Computed values

Crystal & Symmetry & measured & Theory & Result \\
\hline
CaPdHg$_2$In$_2$ & Pmma & - & PBEsol & mean linear thermal expansion coefficient at 300 K (full QHA, PBEsol) 27.2 ×10⁻⁶ K⁻¹; proportion of the expansion from γ > 0 modes offset by γ < 0 modes at 300 K in PBEsol 0.0 % \\
zirconium monosilicide & Fm$\bar{3}$m & ZrSi (phase not stated): linear thermal expansion coefficient 8.3 10⁻⁶/K & PBEsol, fully quasi-harmonic & mean linear thermal expansion coefficient at 300 K (full QHA, PBEsol) 7.0 ×10⁻⁶ K⁻¹ \\